With DD-r2SCAN, we obtain for Sn substituting for Hf neighboring C substituting for O (Sn_Hf–C_O) in monoclinic HfO₂ (space group #14) (3-fold Hf-coordinated O site, mean distance 2.08 Å, total magnetic moment 1 μB for q = +3 and 0 μB for q = +2) (remark: it has rearranged away from the named sites; one charge is never the lowest (negative U); the host also self-traps holes; such values missed their lab check) a vertical transition energy for radiative hole capture, initial charge state +2 of 1.35 eV and a vertical photoionisation energy for hole release from charge state +3 of 4.09 eV.
Calculations on vacancy-mediated migration of Li in cubic AlSc (space group #221) (Al-site substitutional–vacancy pair, vacancy also on the Al site) with optB86b-vdW on r2SCAN geometries (remark: not checked against measurements) yield a binding energy of the solute–vacancy pair (positive values mean binding) of -0.08 eV.
With r2SCAN+rVV10, we obtain for a C atom (bonded to 2 H, N and C; one of 4 alike) of intact adsorbed SiH2(NEt2)2 on H_fcc/Ru(0001) at θ_H = 1 (adsorbed at an areal density of 0.63/nm²) (remark: at best metastable, as a reacted form is lower) an internuclear distance of the carbon-hydrogen bond of 1.09 angstrom, an internuclear distance of the carbon-nitrogen bond of 1.48 angstrom, a C–C bond length of 1.52 angstrom and a vertical position with respect to the top non-H surface atom prior to adsorption of 3.5 angstrom.
Calculations on Sc substituting for Al neighboring Be substituting for Al (Sc_Al–Be_Al) in AlN (charge 0, spin 1/2, about C1 symmetry, nucleus: N with 4 Al at 1.89 to 1.90 Å, 2.87 Å from the atom with the most spin) with HSE yield a smallest-magnitude principal value of the ¹⁴N hyperfine tensor of 1.30 MHz, a ¹⁴N principal hyperfine coupling constant (middle by magnitude) of 1.34 MHz, a ¹⁴N hyperfine A-tensor eigenvalue with the largest absolute value of 8.99 MHz and a core polarisation term of the ¹⁴N isotropic HFCC of -2.38 MHz.
Calculations on initially bare InP(110), after adsorbing 2.0 O per nm² (1.47 nm² cell) with r2SCAN+rVV10 (remark: a rebuilt layer, which a real surface needn't reach; from a provisional projection) yield a mean O-In ICOHP for added O bonded to 1 In and 1 P of -4.02 eV, a mean O–In BO from ICOBI for added O bound to 1 In and 1 P of 0.47, a mean ICOHP(O–P) for added O with 1 In and 1 P neighbours of -11.27 eV and a mean O-P bond order ICOBI for added O bonded to 1 In and 1 P of 1.19.
With HSE06 on r2SCAN geometries, we obtain for an O atom (bonded to 2 Ga and 1 Zn at 1.86 to 1.92 Å) in amorphous gallium zinc oxide with an atomic Ga:Zn ratio of 2:1 (quenched structure 5, no defects) (remark: such values missed their lab check; a learned potential made the glass) a nuclear quadrupole coupling constant C_Q of ¹⁷O of 2.73 MHz.
Calculations on the etch step Br(g) → Br (on its neighbour Ge), with none of the surface's bonds parted (the first reaction of Br• near the Ge-Ge back bond of (*Ge)GeBr3; once the site has reacted with 2 HBr) on dimer-reconstructed Ge(100)-(2×1) surface with each dimer atom capped by one H (in-plane supercell area: 1.28 nm2) with r2SCAN+rVV10 (remark: not checked against measurements; its electronic state is in doubt; without the halogen atom's spin-orbit coupling) yield a reaction energy from the separated reactants to the product of -0.89 eV.
With ωB97M-V/C-PCM//B3LYP-D4, we obtain for the aqueous cleavage of the Ti-N bond of Ti(NH2)3-NHTi(NH2)3 (a cluster model of a nitrogen-rich nitride of Ti) by water (hydrolysis in pure water, 3 additional explicit water molecules) (remark: this method missed its lab check; the metal has fewer neighbors than in many solids, so may react far more easily than its film; the metal may hold too few waters; ωB97M-V's barriers on metals are below measured ones; forms with a further bridge, which can be much lower, were left out) a log10 of the Eyring rate constant per bond (s⁻¹) in pure water at 25 °C of 7.1.
With r2SCAN+rVV10, we obtain for the band of the skeletal bend at CH bonded to two C and Mg (mixed with the bend of CH bonded to two C and Mg; the higher in wavenumber of 2 such; 2 modes per cell) at the reacting site after the step O-SiMe3* + MgCp2 → O-Mg(C5H5)* + Si(C5H5)Me3 (earlier: SiMe3(NMe2) binds at O-H and loses NMe2 as HNMe2) on α-cristobalite SiO₂(101) surface with 4.9 single silanol groups per nm² (slab model with a cell area of 1.6 nm²) (remark: such values missed their lab check in r2SCAN+rVV10; the product may have lower forms) an intensity-weighted band center in the harmonic approximation of 865 cm-1.
With rev-vdW-DF2, we obtain for the band of the umbrella of CH3 bonded to Si (one mode per cell) at the reacting site after the step SiH3CH3(g) → SiH2CH3* + H* (at the two atoms of one dimer (bare Si and bare Ge)) on bare Si(001) slab with the (2×1) reconstruction (slab model with a cell area of 2.4 nm²) (remark: not checked against measurements; the product may have lower forms) an integrated IR absorption intensity per cell, polarised along the surface normal of 0.1 km/mol.
With PBEsol ΔSCF on r2SCAN geometries, we obtain for O substituting for N neighboring C substituting for B (O_N–C_B) in h-BN (space group #194) (at the measured lattice, charge 0, atom: O with 2 B at 1.39 Å, part of the defect) (remark: such values missed their lab check) an O 1s XPS chemical shift vs. O on the N site (q = +1) of -4.08 eV.
With r²SCAN, we obtain for an O atom (bonded to 3 In; to 4 In without the defect; 2.97 Å from the defect) at interstitial H (charge +1; as a hydroxyl; nearest metals In at 2.6 Å, In at 2.6 Å, Zn at 2.7 Å, In at 2.8 Å and In at 3.3 Å) in amorphous In-Ga-Zn oxide (In:Ga:Zn = 10:1:1) (remark: such values missed their lab check; a learned potential made the glass) a nuclear quadrupole coupling constant C_Q of ¹⁷O of 4.88 MHz and a quadrupole asymmetry parameter η of 0.17.